DFT results

Compound	Symmetry	System	Functional	Remark	Result
Ba3Mg2	P4/mmm	-	r2SCAN+SOC	-	density of electronic states g(E) within roughly 0.2 eV on either side of the Fermi level 0.986 states/eV per atom
In3Sn3Se8	R-3m	neutral antisite Sn on the Se sublattice (next to 2 In and 2 Sn), 28-atom supercell	PBEsol	-	density of electronic states g(E) within roughly 0.4 eV on either side of the Fermi level 0.195 states/eV per atom
KLaS2	R-3m	(11-20) surface, 8.5 Å film	r2SCAN+D3(BJ)-ATM	-	calculated E_g (direct) 2.943 eV
Sb2Se2Te	R-3m	Nb atom occupying a Sb lattice site, substitution level 1/14	DD-r2SCANH	doubtful	calculated widest band gap in the vicinity of the Fermi level 0.409 eV; calculated energy gap between occupied and unoccupied states 0.409 eV
D019 TiCo3(10-10) surface	P6_3/mmc	8.7-Å-thick slab	PBEsol	-	work function Φ 4.3 eV
BaHAt	P4/nmm	neutral Ba vacancy, 24-atom supercell	HSE06	-	calculated widest band gap in the vicinity of the Fermi level 3.544 eV; calculated energy gap between occupied and unoccupied states 0.000 eV
Ta3W2Mo2P7	P3m1	-	mBEEF	-	density of electronic states g(E) within roughly 0.4 eV on either side of the Fermi level 0.345 states/eV per atom
Al2GeS	I-42d	-	rSCAN	-	CBM effective mass 0.32 m₀
LuPtSn(10-10) surface	P-62m	12.8-Å-thick slab	HSE06	doubtful: it includes the strain energy of another functional's geometry	surface energy per unit area 1.4 J/m2
Ga5PAs3Sb	R3m	-	HISS	-	calculated bandgap energy 0.8 eV
ordered Rb2S0.5Se0.5	P4/mmm	-	ωB97X	-	calculated widest band gap in the vicinity of the Fermi level 6.590 eV; calculated energy gap between occupied and unoccupied states 6.590 eV
Ge4S2SeTe	P21/m	(010) surface, 5.9 Å film	r2SCAN	doubtful: it includes the strain energy of another functional's geometry	surface energy per unit area 0.3 J/m2
Sc3Fe2RuSi3	Amm2	-	PBEsol	-	reflectance (589 nm) 51.43 %; refractive index at 589 nm 4.011; extinction coefficient k at 589 nm 2.815; refractive index at 193 nm 1.776; extinction coefficient k at 193 nm 2.110
Ba2LaCu5S6	C2/m	Cl atom occupying a S lattice site (3-fold site), substitution level 1/12	HSE06	-	calculated widest band gap in the vicinity of the Fermi level 1.838 eV; calculated energy gap between occupied and unoccupied states 0.000 eV
stibnite Sb2S3	Pnma	Zn atom occupying a Sb lattice site (5-fold site), substitution level 1/16	HSE06+D3(BJ)	doubtful: it includes the strain energy of another functional's geometry	substitution energy E_sub 0.5 eV
GaAl7P7As	Cm	Si atom occupying an Al lattice site (site 5 of 7), x_Si = 14.3%	r2SCAN	-	calculated energy gap between occupied and unoccupied states 0.000 eV
AgFe2GaTe4	I-42m	Rh atom occupying a Fe lattice site, substitution level 1/8	r2SCANh	doubtful	calculated widest band gap in the vicinity of the Fermi level 1.044 eV; calculated energy gap between occupied and unoccupied states 1.044 eV
IrIn2(1 0 1) surface	I4/mcm	10.7-Å-thick slab	PET-OMat-S (machine-learned potential)	-	surface energy per unit area 0.7 J/m2
TiCoRhAl	I-4m2	-	MACE-MPA-0 (machine-learned potential)	-	volume 13 Å³ per atom
YAuSi(11-20) surface	P-6m2	6.4-Å-thick slab	MS1	doubtful: it includes the strain energy of another functional's geometry	surface energy per unit area 1.5 J/m2
CsBr	-	(10-10) thin film, thickness ≈ 13 Å, Tl substituted for the outermost Cs	HSEsol	-	calculated bandgap energy 4.3 eV
Ag2CdGeSe2Te2	Fmm2	As atom occupying a Te lattice site, substitution level 1/8	optB88-vdW	-	calculated energy gap between occupied and unoccupied states 0.000 eV
ZrTiSnSe6	P3m1	Ga substituting for Sn, 1 in 4	r2SCAN+D3(BJ)	-	a-axis length 3.705 angstrom; c-axis lattice parameter 18.24 angstrom; average nearest-neighbor distance at the 6-coordinate dopant site 2.602 angstrom; relative change in volume per atom -2.054 %
MnNiP	P-62m	Pt atom occupying a Ni lattice site, x_Pt = 16.7%	r2SCAN+rVV10	-	density of electronic states g(E) within roughly 0.4 eV on either side of the Fermi level 0.547 states/eV per atom; spin polarization around the Fermi energy -17.76 %; M_tot per cell 17.68 μ_B; maximum local spin moment 3.091 μ_B
Mg2Y2Cu	Ibam	-	PBEsol	-	enthalpy of formation -0.1 eV/atom
TiTa6Nb2(10-10) surface	P-3m1	8.0-Å-thick slab	HSE06	-	work function Φ 3.8 eV
BaSrMn2O5	P4/mmm	Ti atom occupying a Mn lattice site, substitution level 1/8	r2SCAN+rVV10	not the ground state	substitution energy E_sub -4.0 eV
ordered In0.375Ga0.625As	P1	neutral As vacancy (site 8 of 8), 32-atom host supercell, chemical potentials taken from the elemental phases	r2SCAN+SOC	doubtful: it includes the strain energy of another functional's geometry	energy of formation 3.1 eV
Tl2PtCl4Br2(1 0 1) surface	I4/mmm	5.7-Å-thick slab	r2SCAN+SOC	doubtful: it includes the strain energy of another functional's geometry	surface energy per unit area 0.1 J/m2
Zr5Ge3N	P6_3/mcm	neutral N vacancy, 36-atom host supercell, chemical potentials taken from the elemental phases	PBEsol	-	energy of formation 3.3 eV
SrZn2Sn2(1 0 0) surface	P2_1/m	14.0-Å-thick slab	rev-vdW-DF2	doubtful	density of electronic states g(E) within roughly 0.2 eV on either side of the Fermi level 0.295 states/eV per atom
FePd2Ni6	C2/m	(100) surface, 10.2 Å film	PET-OMat-S (machine-learned potential)	-	surface energy per unit area 2.4 J/m2